DFT results

* rhombohedral graphite (C) (R-3m), started as R-3m (form 2): PW91 (remark: doubtful: it includes the strain energy of another functional's geometry) energy relative to the P63/mmc phase -0.33 meV/atom
* rock-salt SrO (Fm3̄m): MACE-MPA-0 (machine-learned potential) energy relative to the P63/mmc phase -73.78 meV/atom
* lonsdaleite Ge, lonsdaleite-type starting structure: r2SCAN meta-GGA energy relative to the P63/mmc phase 7.01 meV/atom
* CuS (F4̄3m): MACE-MPA-0 (machine-learned potential) (remark: doubtful: it includes the strain energy of another functional's geometry) energy relative to the P63/mmc phase 18.90 meV/atom
* BaGeO₃ (P6₃mc): DFT-LDA (remark: doubtful: it includes the strain energy of another functional's geometry) energy relative to the P63/mmc phase -2.60 meV/atom
* γ-CuBr (F-43m), started as I-4m2: GFN1-xTB (tight binding) energy relative to the P63/mmc phase -133.6 meV/atom
* BP (Fmm2): GFN1-xTB (tight binding) energy relative to the P63/mmc phase 2.68 meV/atom
* ZrAs (F4̄3m): r2SCAN meta-GGA (remark: doubtful: it includes the strain energy of another functional's geometry) energy relative to the P63/mmc phase 688.7 meV/atom
* gamma-InSe (R3m): SevenNet-l3i5 (machine-learned potential) (remark: doubtful: it includes the strain energy of another functional's geometry) energy relative to the P63/mmc phase 2.14 meV/atom
* TiGe (P63/mmc), started as NiAs type: WC (remark: doubtful: it includes the strain energy of another functional's geometry) energy relative to the P63/mmc phase -298.7 meV/atom
* BaTiO₃ (Amm2): rev-vdW-DF2 (remark: doubtful: it includes the strain energy of another functional's geometry) energy relative to the P63/mmc phase -12.04 meV/atom
* BaCO₃ (C2/m): DFT (PBEsol) energy relative to the P63/mmc phase -60.87 meV/atom
* tetragonal SrTiO₃: DFT (PBEsol) energy relative to the P63/mmc phase -48.37 meV/atom
* B1-MoN: PET-OMAD-S (machine-learned potential) energy relative to the P63/mmc phase 385.2 meV/atom
* cubic perovskite BaZrO₃, input structure in space group P4mm: rigid-ion Morse (force field) energy relative to the P63/mmc phase -95.05 meV/atom
* CuSe (Cmcm): SCAN (remark: doubtful: it includes the strain energy of another functional's geometry) energy relative to the P63/mmc phase -5.43 meV/atom
* CeNiSn (Pnma), Pna2_1 starting structure: PET-OMat-S (machine-learned potential) energy relative to the P63/mmc phase -59.72 meV/atom
* A15 Cr₃Pt (Pm3̄n), optimized from Pm-3n: vdW-DF-C09 (remark: doubtful: it includes the strain energy of another functional's geometry) energy relative to the P63/mmc phase -12.05 meV/atom
* rutile SnO₂ (P4₂/mnm): r2SCAN meta-GGA energy relative to the P63/mmc phase -554.0 meV/atom
* BN (P6̄m2): DFT-LDA energy relative to the P63/mmc phase -2.18 meV/atom
* CrSb (P6₃/mmc), initially wurtzite: PW91 (remark: doubtful: it includes the strain energy of another functional's geometry) energy relative to the P63/mmc phase 293.1 meV/atom
* MgZn₂ (C2/m): MACE-MPA-0 (machine-learned potential) energy relative to the P63/mmc phase 82.40 meV/atom
* rock-salt ZnS (Fm3̄m): PBE+D3(BJ) energy relative to the P63/mmc phase -14.75 meV/atom
* cubic NbN: DFT (PBEsol) (remark: doubtful: it includes the strain energy of another functional's geometry) energy relative to the P63/mmc phase 150.9 meV/atom
* HfN (P63mc): DFT-LDA (remark: doubtful: it includes the strain energy of another functional's geometry) energy relative to the P63/mmc phase 518.1 meV/atom
* face-centered cubic Ag: DFT (PBE) (remark: doubtful: it includes the strain energy of another functional's geometry) energy relative to the P63/mmc phase 2.13 meV/atom
* CuSn₃ (C2/m): WC (remark: doubtful: it includes the strain energy of another functional's geometry) energy relative to the P63/mmc phase -87.23 meV/atom
* InS (C2/m): PET-OMat-S (machine-learned potential) (remark: doubtful: it includes the strain energy of another functional's geometry) energy relative to the P63/mmc phase 39.08 meV/atom
* 6H-GeC, input structure in space group P63mc: GFN1-xTB (tight binding) energy relative to the P63/mmc phase -147.2 meV/atom
* β-quartz GeO₂: MACE-MPA-0 (machine-learned potential) energy relative to the P63/mmc phase -51.09 meV/atom
* Cu (I4/mmm): GFN1-xTB (tight binding) energy relative to the P63/mmc phase 16.45 meV/atom
* FeAs (Fm3̄m): DFT (PBE) (remark: not the ground state; doubtful: it includes the strain energy of another functional's geometry) energy relative to the P63/mmc phase 359.7 meV/atom